metallic rhodium in Fm-3m, cleavage fracture on a (111) plane decorated with Sb_Rh substitutional defects, Γ_Sb = 4.0 nm⁻² (1 per 4 primitive 2D cells), cell charge q = 0, cleaved between atomic planes spaced by 2.19 Å by r²SCAN => traction (at a rigid opening of 0.25 Å) 24.3 GPa, traction (at a rigid opening of 0.45 Å) 28.1 GPa, traction (at a rigid opening of 0.65 Å) 26.3 GPa, traction (at a rigid opening of 0.9 Å) 21.3 GPa, traction (at a rigid opening of 1.4 Å) 11.9 GPa, traction (at a rigid opening of 2.2 Å) 3.86 GPa
Cu in Fm-3m, cleavage through a sheet of Sn on Cu sites in the (111) plane, 18.09 Sn per nm² or 1 per primitive cell of the plane, neutral cell, cut between atomic planes 2.06 Å apart by r²SCAN => traction (at a rigid opening of 0.25 Å) 6.20 GPa, traction (at a rigid opening of 0.45 Å) 7.34 GPa, traction (at a rigid opening of 0.49 Å) 7.30 GPa, traction (at a rigid opening of 0.65 Å) 7.12 GPa, traction (at a rigid opening of 0.9 Å) 6.36 GPa, traction (at a rigid opening of 1.4 Å) 4.38 GPa
Cu3Au in Pm-3m, cleavage on the (100) plane, L12 structure, cut between atomic planes 1.87 Å apart, with Cu outermost on one side and Cu and Au on the other by r²SCAN => traction (at a rigid opening of 0.15 Å) 11.8 GPa, traction (at a rigid opening of 0.3 Å) 17.8 GPa, traction (at a rigid opening of 0.45 Å) 20.5 GPa, traction (at a rigid opening of 0.56 Å) 21.1 GPa, traction (at a rigid opening of 0.6 Å) 21.0 GPa, traction (at a rigid opening of 0.8 Å) 19.5 GPa
Rh2Si in Pnma, cleavage along the (100) plane, Co2Si-type, b < a < c, cleaved between atomic layers 0.72 Å apart, both faces Rh-terminated by r²SCAN => traction (at a rigid opening of 1.4 Å) 19.0 GPa, traction (at a rigid opening of 1.9 Å) 11.4 GPa, traction (at a rigid opening of 2.6 Å) 4.84 GPa, traction (at a rigid opening of 3.6 Å) 1.25 GPa
vanadium disilicide in P6_222, cleavage along the (0001) plane, C40 structure, cleaved between layers 2.11 Å apart, both surfaces terminated by V and Si by r²SCAN (remark: r2SCAN probably overstates the clean faces' magnetism) => traction (at a rigid opening of 0.15 Å) 22.4 GPa, traction (at a rigid opening of 0.3 Å) 34.4 GPa, traction (at a rigid opening of 0.45 Å) 38.6 GPa, traction (at a rigid opening of 0.51 Å) 39.0 GPa, traction (at a rigid opening of 0.6 Å) 38.3 GPa, traction (at a rigid opening of 0.8 Å) 32.8 GPa